First-principles data

A free-standing 0.46 nm thick (100) film of Nb3Al [Pm-3n] (3 atomic layers, both faces Al/Nb-terminated, 300 K, current along the less conductive in-plane <100> axis, by projection on atomic spheres) was studied in r2SCAN (remark: magnetic here, unlike the bulk, perhaps spuriously; functionals differ widely on its moments), where its ballistic conductance projected onto layer 1 from the top (Al + Nb), normalized to the total equals 34.9 %, its relative contribution of atomic layer 2 from the top (niobium) to the ballistic conductance equals 14.5 % and its ballistic conductance projected onto layer 3 from the top (Al + Nb), normalized to the total equals 50.7 %.
An isolated 0.68 nm thick (111) slab of cubic platinum (Pt) [Fm-3m] (thickness: 3 atomic layers, top-side adsorbate: ordered Cl at 7.5 atoms/nm², temperature: 300 K, transport direction: [10-1], partitioning: atomic-sphere projection) was studied in PBEsol (remark: the adsorbed atoms are so close that they probably repel and overlap), where its G_ads/G_total (ballistic, adsorbed Cl) equals 2.8 %, its G_layer/G_total (ballistic, layer 1 from the top) equals 29.1 %, its G_layer/G_total (ballistic, layer 2 from the top) equals 36.6 % and its G_layer/G_total (ballistic, layer 3 from the top) equals 31.5 %.
Within r2SCAN, a freestanding nanowire (growth direction [110], diameter 0.87 nm) of cubic trimolybdenum silicide (Mo3Si) [Pm-3n] (28 atoms per unit cell, composition Mo21Si7, T = 300 K, transport along the wire axis, projected onto atomic spheres) is found to have a ballistic conductance projected onto the under-coordinated atoms, normalised to the total of 91.0 %.
Within r2SCAN, a freestanding nanowire (growth direction [100], diameter 1.48 nm) of orthorhombic hafnium disilicide (HfSi2) [Cmcm] (39 atoms per unit cell, composition Hf13Si26, T = 300 K, transport along the wire axis, projected onto atomic spheres) (remark: partly reconstructed from the ideal cut; very sensitive to the Fermi level) is found to have a ballistic conductance projected onto the under-coordinated atoms, normalised to the total of 64.0 %.
Within r2SCAN, a freestanding nanowire (growth direction [2-1-10], diameter 0.58 nm) of trigonal ditantalum nitride (Ta2N) [P-3m1] (6 atoms per unit cell, composition Ta4N2, T = 300 K, transport along the wire axis, projected onto atomic spheres) (remark: magnetic here, unlike the bulk, perhaps spuriously) is found to have a ballistic conductance projected onto the under-coordinated atoms, normalised to the total of 58.0 %.
Within r2SCAN, an isolated 1.04 nm thick (100) slab of cubic ruthenium aluminide (RuAl) [Pm-3m] (conduction along [010] at 300 K, decomposed by atomic-sphere projection, ordered array of 5.6 hydrogen adatoms per nm² on the upper face of 7 atomic layers ending in aluminum on both sides) is found to have a relative contribution of atomic layer 7 from the top (aluminum) to the ballistic conductance of 1.0 %.
A freestanding nanowire (growth direction [100], diameter 1.34 nm) of tetragonal Al3Ru2 [I4/mmm] (32 atoms per unit cell, composition Al19Ru13, T = 300 K, transport along the wire axis, projected onto atomic spheres) was studied in r2SCAN (remark: magnetic here, unlike the bulk, perhaps spuriously; its moments gain little, and may vanish with more k-points; another spin state competes), where its ballistic conductance projected onto the under-coordinated atoms, normalised to the total equals 84.0 %.
Within r2SCAN, an isolated 1.75 nm thick (0001) slab of hexagonal tantalum disilicide (TaSi2) [P6222] (8-layer slab at 300 K, current in the [11-20] direction, from site projections within atomic spheres) is found to have a ballistic conductance projected onto layer 7 from the top (Ta + Si), normalized to the total of 9.0 % and a ballistic conductance projected onto layer 8 from the top (Ta + Si), normalized to the total of 24.7 %.